Computed values

short-circuited capacitor of tetragonal P4mm PbZr0.5Ti0.5O3(001) with TiN(001) electrodes, 16 cation planes thick, ending in (Zr,Ti)O2 below and PbO above, ordered alloy, rock-salt TiN strained to fit the film, abrupt single-domain model, polarized toward the top interface, at the interface that the polarization points away from by r2SCAN+rVV10 (remark: not checked against measurements; the electrode is strained by up to 5.5%) → Ti(film)–N(electrode) contacts per unit interface area 3.1 per nm², minimum distance between Ti in the film and N in the electrode 2.42 Å, mean interfacial bond length between film Ti and electrode N 2.42 Å, contact density N/A for Ti(film)–Ti(electrode) pairs 12.6 per nm², closest-contact distance d_min from film-side Ti to electrode-side Ti 3.12 Å, mean interfacial contact distance d(Ti–Ti) between film and electrode 3.12 Å